Calculated properties

Calculations on WMo3Re4 (space group C2, monoclinic) with DFT-r2SCAN yield an elastic shear modulus of 134 GPa and an E-modulus of 354 GPa.

Calculations on Bi3SiS6 (space group Cmc21, orthorhombic) with r2SCAN+rVV10 yield a ρ of 5.70 g/cm3, an energy relative to the most stable decomposition products of 99 meV/atom, an E_coh of 3.52 eV atom⁻¹ and a Fermi-level density of states of 0.47 per eV per atom.

Calculations on the (001) surface of Cs2HgZn2GeTe6 (space group C2/c) with DFT-r2SCAN yield an ionization potential of 4.17 eV.

Calculations on Sm3InS (space group Pnma, orthorhombic) with r2SCAN+rVV10 yield an atomic volume of 27.9 A^3/atom.

Calculations on HfMnNi4Ga2 (space group R-3m, rhombohedral) with DFT-r2SCAN yield a ρ of 9.80 g/cm3, an energy relative to the most stable decomposition products of 62 meV/atom, an E_coh of 4.67 eV atom⁻¹ and a Fermi-level density of states of 0.50 per eV per atom.

Calculations on the TlBa2NbO6(11-26) surface (space group R-3, rhombohedral) with DFT-r2SCAN yield a surface energy σ of 1.11 J m⁻².

With r2SCAN+U with independent particles and r2SCAN+U's gap, we obtain for MnFe2TiO6 (space group Pna21, orthorhombic) a spread of the absorption onset energy E_onset between polarisations of 0.02 eV, an independent-particle electronic dielectric constant of 5.68, an abs. coeff. (589 nm) of 2.37 per μm and a maximum theoretical power conversion efficiency (PCE) of a solar absorber layer 30 nm thick of 9.8 %.

Calculations on Zn2PdO3 (space group P42/mmc, tetragonal) with DFT-r2SCAN yield a ρ of 6.53 g/cm3, an energy relative to the most stable decomposition products of 45 meV/atom and an E_coh of 3.84 eV atom⁻¹.

With DFT-r2SCAN, we obtain for A15 Ta3Ge (space group Pm-3n) a net spin moment of 0.00 μB/atom.

Calculations on NaZnAsS4 (space group I-4) with r2SCAN+rVV10 yield a ΔEf of -0.60 eV atom⁻¹.

Calculations on Pb3SbF9 (space group P4/nmm) with r2SCAN+rVV10 yield an elastic shear modulus of 20 GPa and an E-modulus of 54 GPa.

With DFT-r2SCAN, we obtain for BaGeTeO6 (space group P312, trigonal) a calculated minimum direct band gap of 4.09 eV.

Calculations on Hg2ZnAu2Te4 (space group I-42m) with r2SCAN+rVV10 yield a ρ of 8.01 g/cm3 and an E_coh of 2.41 eV atom⁻¹.

Calculations on Po3Se4 (space group P-1) with r2SCAN+rVV10, from the Fermi surface yield a directionally averaged Drude plasma energy of 0.46 eV.

With r2SCAN+rVV10, we obtain for the La6YS8(1 0 0) surface (space group Fm-3m, cubic) a surface energy σ of 0.77 J m⁻².

When SnSe (orthorhombic distorted rock salt, Pnma) is measured, the thermal conductivity is 0.02 W/(cm K) (300 K). With Boltzmann equation in r2SCAN, we obtain for π-tin selenide (space group P213, cubic) (temperature: 300) a Tr(κL)/3 (r2SCAN, T = 300 K) of 0.62 W m⁻¹ K⁻¹, a lowest directional κL at room temperature (r2SCAN, phonon BTE) of 0.62 W m⁻¹ K⁻¹, an anisotropy factor κ_lat(max)/κ_lat(min) at room temperature from the BTE with the r2SCAN meta-GGA of 1.00, a mean relative phonon linewidth at room temperature (BTE, r2SCAN) of 1.78 % and a wave-like tunneling fraction of the lattice thermal conductivity at room temperature from the Boltzmann transport equation with r2SCAN of 23.68 %.

Calculations on HfTaN (space group P4/nmm, tetragonal) with DFT-PBEsol yield a ΔEf of -1.22 eV atom⁻¹.

Calculations on CaAlO(BO3) (space group C2/c, monoclinic) with DFT-r2SCAN yield a ΔEf of -3.14 eV atom⁻¹.

Calculations on ScPt2Ga4 (space group P63/mmc) with DFT-r2SCAN yield an incompressibility of 126 GPa.

With DFT-PBEsol, we obtain for MnCu3 (space group I4/mmm) a smallest principal value of the phonon-limited resistivity tensor at room temperature of 11.01 micro-ohm cm, an absolute value of the average spin polarisation of the phonon-limited current of 0.00 % and a phonon-limited current spin polarization P, maximized over direction of 0.00 %.

Calculations on the Sr3PbO4(1 1 0) surface (space group I-43m, cubic) with DFT-r2SCAN yield a surface energy σ of 0.93 J m⁻².

Calculations on Hg2SiTe4 (space group I-4, tetragonal) (temperature: 600, bands: hse06, carriers: electrons, doping: 19) with AMSET without the carriers' screening of phonons (r2SCAN's bands fitted to HSE06's, with spin-orbit coupling) yield a polar optical phonon scattering rate of electrons in the pure crystal at 600 K of 72.9 per ps and an n-type Seebeck coefficient S (10¹⁹ cm⁻³, 600 K, AMSET) of -221 μV K⁻¹.

With r2SCAN, from the Fermi surface, we obtain for NdPdSn (space group P-62m, hexagonal) a directionally averaged Drude plasma energy of 2.52 eV.

With DFT-r2SCAN, we obtain for Zr5N4 (space group Cmmm, orthorhombic) a ρ of 7.05 g/cm3, an energy relative to the most stable decomposition products of 41 meV/atom, an E_coh of 7.01 eV atom⁻¹ and a Fermi-level density of states of 0.57 per eV per atom.